Calculated properties

r2SCAN meta-GGA predicts that La12Rh6Bi (Im-3) has a first-neighbor distance r(La–Rh) of 2.67 angstrom and a first-neighbor distance r(La–Bi) of 3.79 angstrom. r2SCAN+rVV10 gives Ga3Te3I (#62) a minimum Ga–Ga interatomic distance of 2.44 angstrom, a first-neighbor distance r(Ga–I) of 2.54 angstrom and a first-neighbor distance r(Ga–Te) of 2.63 angstrom. r2SCAN meta-GGA gives SnRuZr (#189) a first-neighbor distance r(Ru–Sn) of 2.72 angstrom and a first-neighbor distance r(Zr–Ru) of 2.89 angstrom. r2SCAN meta-GGA gives Ni16Sc6Si7 G-phase a first-neighbor distance r(Ni–Si) of 2.32 angstrom and a first-neighbor distance r(Sc–Ni) of 2.71 angstrom. r2SCAN meta-GGA gives Rb2Pb2C3O9 (#199) a first-neighbor distance r(C–O) of 1.29 angstrom, a first-neighbor distance r(Pb–O) of 2.56 angstrom and a first-neighbor distance r(Rb–O) of 2.89 angstrom. r2SCAN meta-GGA gives AcMg6In2 (P4/mmm) a minimum In–In interatomic distance of 2.86 angstrom, a first-neighbor distance r(Mg–In) of 2.90 angstrom, a minimum Mg–Mg interatomic distance of 3.16 angstrom and a first-neighbor distance r(Ac–In) of 3.61 angstrom. r2SCAN+U gives VZrCrO6 (#102) a first-neighbor distance r(V–O) of 1.82 angstrom, a first-neighbor distance r(Cr–O) of 1.95 angstrom and a first-neighbor distance r(Zr–O) of 2.04 angstrom. r2SCAN+rVV10 gives PbInBa2P (#11) a first-neighbor distance r(In–P) of 2.49 angstrom, a first-neighbor distance r(In–Pb) of 2.89 angstrom and a first-neighbor distance r(Ba–P) of 3.09 angstrom. r2SCAN meta-GGA gives Ni3Te4 (#227) a first-neighbor distance r(Ni–Te) of 2.46 angstrom. r2SCAN meta-GGA predicts that PdNbZr (#129) has a first-neighbor distance r(Zr–Pd) of 2.77 angstrom and a minimum Nb–Nb interatomic distance of 2.78 angstrom. r2SCAN meta-GGA gives Zr4CaN6 (#63) a first-neighbor distance r(Zr–N) of 2.02 angstrom and a first-neighbor distance r(Ca–N) of 2.35 angstrom. r2SCAN meta-GGA gives FeMn3Zr2 (#40) a minimum Mn–Mn interatomic distance of 2.49 angstrom, a first-neighbor distance r(Mn–Fe) of 2.54 angstrom and a first-neighbor distance r(Zr–Fe) of 2.88 angstrom. r2SCAN+rVV10 gives Cs2LiAcCl6 (Fm-3m) a first-neighbor distance r(Li–Cl) of 2.54 angstrom, a first-neighbor distance r(Ac–Cl) of 2.84 angstrom and a first-neighbor distance r(Cs–Cl) of 3.81 angstrom. r2SCAN+rVV10 gives GaSb4Te7 (#164) a first-neighbor distance r(Ga–Te) of 2.95 angstrom and a first-neighbor distance r(Sb–Te) of 2.99 angstrom. r2SCAN meta-GGA predicts that CuDyCaSe3 (#63) has a first-neighbor distance r(Cu–Se) of 2.43 angstrom, a first-neighbor distance r(Dy–Se) of 2.84 angstrom and a first-neighbor distance r(Ca–Se) of 2.99 angstrom. r2SCAN meta-GGA gives BiIrAs (#14) a first-neighbor distance r(Ir–As) of 2.45 angstrom and a first-neighbor distance r(Ir–Bi) of 2.76 angstrom. r2SCAN+rVV10 predicts that C14H8BrFe2NO6S2 (#2) has a first-neighbor distance r(H–C) of 1.08 angstrom, a first-neighbor distance r(C–O) of 1.15 angstrom, a minimum C–C interatomic distance of 1.38 angstrom, a first-neighbor distance r(N–C) of 1.40 angstrom, a first-neighbor distance r(Fe–C) of 1.76 angstrom and a first-neighbor distance r(C–S) of 1.86 angstrom. r2SCAN meta-GGA gives NbTaB3 (#63) a minimum B–B interatomic distance of 1.80 angstrom, a first-neighbor distance r(Ta–B) of 2.36 angstrom and a first-neighbor distance r(Nb–B) of 2.44 angstrom. r2SCAN meta-GGA gives InCu2Ca (#62) a minimum Cu–Cu interatomic distance of 2.45 angstrom, a first-neighbor distance r(Cu–In) of 2.59 angstrom and a first-neighbor distance r(Ca–Cu) of 3.09 angstrom. r2SCAN meta-GGA gives La3AtO7 (#63) a first-neighbor distance r(At–O) of 2.15 angstrom and a first-neighbor distance r(La–O) of 2.36 angstrom. r2SCAN meta-GGA predicts that ZnCdK2F6 (#225) has a first-neighbor distance r(Zn–F) of 2.01 angstrom, a first-neighbor distance r(Cd–F) of 2.20 angstrom and a first-neighbor distance r(K–F) of 2.98 angstrom. r2SCAN+rVV10 gives VSe2 (P-6m2) a first-neighbor distance r(V–Se) of 2.49 angstrom. r2SCAN meta-GGA gives Al2CuPd6 (#69) a first-neighbor distance r(Pd–Al) of 2.52 angstrom and a first-neighbor distance r(Pd–Cu) of 2.58 angstrom. r2SCAN meta-GGA gives AlFeVC (#164) a first-neighbor distance r(Fe–C) of 1.94 angstrom, a first-neighbor distance r(V–C) of 2.00 angstrom and a first-neighbor distance r(Fe–Al) of 2.63 angstrom. r2SCAN meta-GGA gives IrVSi (#216) a first-neighbor distance r(Ir–Si) of 2.47 angstrom and a first-neighbor distance r(V–Ir) of 2.47 angstrom. r2SCAN meta-GGA gives Pd2MgAs (#62) a first-neighbor distance r(Pd–As) of 2.46 angstrom and a first-neighbor distance r(Mg–Pd) of 2.84 angstrom. r2SCAN meta-GGA gives Ga2Mg3Sr2 (#12) a first-neighbor distance r(Mg–Ga) of 2.74 angstrom and a first-neighbor distance r(Sr–Ga) of 3.29 angstrom. r2SCAN+U gives Mn6O11F (#8) a first-neighbor distance r(Mn–O) of 1.81 angstrom and a first-neighbor distance r(Mn–F) of 1.94 angstrom. r2SCAN+rVV10 predicts that C4H14N2O7S2Zn (P-1) has a first-neighbor distance r(H–O) of 0.98 angstrom, a first-neighbor distance r(N–H) of 1.03 angstrom, a first-neighbor distance r(H–C) of 1.09 angstrom, a first-neighbor distance r(O–S) of 1.50 angstrom and a first-neighbor distance r(Zn–O) of 1.95 angstrom. r2SCAN meta-GGA predicts that Sn2AlPd4Sr (#166) has a first-neighbor distance r(Pd–Al) of 2.44 angstrom, a first-neighbor distance r(Pd–Sn) of 2.62 angstrom and a first-neighbor distance r(Sr–Pd) of 3.37 angstrom. r2SCAN meta-GGA gives Sr2ScGaS5 (Cmc21) a first-neighbor distance r(Ga–S) of 2.22 angstrom, a first-neighbor distance r(Sc–S) of 2.47 angstrom and a first-neighbor distance r(Sr–S) of 2.97 angstrom. r2SCAN meta-GGA gives In8PtSc2 (#123) a first-neighbor distance r(Pt–In) of 2.76 angstrom, a minimum In–In interatomic distance of 3.09 angstrom and a first-neighbor distance r(Sc–In) of 3.15 angstrom.